We ran PBE0+SOC on In4RbI5 (space group I4/m, tetragonal) (+0.75% biaxial strain in the (001) plane) and found that its computed band gap is 3.04 eV.
When Y2TaNbSi2 (space group P-4m2) is calculated with r2SCAN+D3(BJ)-ATM, the mean density of states in a window of roughly ±0.2 eV centred on E_F is 0.954 states/eV per atom.